DFT results

## α-cristobalite SiO2(101) surface with 4.9 single silanol groups per nm², N atom (in C16H42N4Zr; bonded to H, 2 C and Zr; donating an H bond to O) of reacted Zr(NEt2)4 (turned into C16H42N4Zr (with H2 from the slab, on O)), surface coverage 0.61 nm⁻²
r²SCAN+rVV10 results
remark: other products may be lower
bond length N-H: 1.07 Å
bond length N-C: 1.49 Å
bond length N-Zr: 2.32 Å
hydrogen-bond length from H to its acceptor (donated to O): 1.60 Å
height above the adsorbate-free surface's top heavy atom: 1.9 Å

## β-Si3N4(0001) with 6.0 NH2 and 6.0 NH per nm², band of the antisymmetric N-H stretch of NH2 bonded to Si (2 modes per cell) at the reacting site after the step N-H* + Hf(NEtMe)4 → N-Hf(NEtMe)3* + HNEtMe, 1.5 nm² cell
r²SCAN+rVV10 results
remark: the product may have lower forms
mean length of the stretching bonds: 1.012 Å
Cartesian force constant between the bond's two atoms (along the bond): 41.5 eV/Å²

## amorphous InGaZnO4 of low density (5.24 g/cm³), Zn atom (neighbours O at 1.84, 1.91 and 1.99 Å; nearest metal Ga at 2.73 Å; 2.75 Å from the defect) at an O vacancy (charge +2; the missing O was bonded to 2 Ga and 1 Zn; nearest metals Zn at 2.8 Å, Ga at 3.0 Å, Ga at 3.1 Å, Ga at 3.1 Å and Zn at 3.1 Å)
LAK ΔSCF on r²SCAN geometries results
remark: not checked against measurements; a learned potential made the glass; includes a lasting rearrangement of the glass; without the cell's charged background, about 0.2 eV higher per unit of positive charge
core-level Zn 2p binding-energy shift (relative to its element's mean in the defect-free film): 1.17 eV

## missing O atom at the (010) 180° domain wall of ferroelectric orthorhombic HfO2 (space group Pca2₁), tetragonal mode in phase across the wall, in-register polar layers, +1 charge state, defect position (0.25, 0.75, 0.25) in nonpolar parent cell units, O site of coordination number 3, one defect every 53 Å² of wall
r²SCAN on r²SCAN+rVV10 geometries results
remark: not checked against measurements; uncorrected for its images' field, which can attract the wall
size of its energy difference between the two domains: 0.007 eV

## CH2F2 adsorbed on Ru(0001), with a quarter layer of O in hcp hollows (2×2), coverage 0.99 per nm², intact
r²SCAN+rVV10 results
net Bader charge on the adsorbate: 0.00 e
work function change on adsorption: -0.19 eV

## Si, niobium interstitial defect, spin-polarized, total moment 2 μB at charge state +1 and 1 μB at charge state 0
HISS results
remark: this method missed its lab check
transition level above valence band (+1/0): 0.85 eV
transition level below conduction band (+1/0): 0.57 eV
experiment: Si (Fd-3m): defect level above the valence band 0.62 eV (for Nb, donor, interstitial), defect level below the conduction band 0.62 eV (single crystal, for Nb, donor, interstitial, DLTS)

## Mo in Im-3m, Sb on Mo's site
r2SCAN meta-GGA results
remark: the same calculation in PBEsol missed its lab check
relaxation volume: 3.7 Å³
slope of the formation energy with tensile biaxial strain in the (110) plane: -69 meV/%
slope of the formation energy with tensile strain under uniaxial stress along [100]: -32 meV/%

## F_ad on TiAl(110) (γ phase, Al-terminated)
rev-vdW-DF2 results
remark: this method missed its lab check on binding energies
harmonic free energy of adsorption at 10 Pa (200 °C): -4.35 eV
harmonic free energy of adsorption at 10 Pa (300 °C): -4.14 eV
harmonic free energy of adsorption at 10 Pa (400 °C): -3.93 eV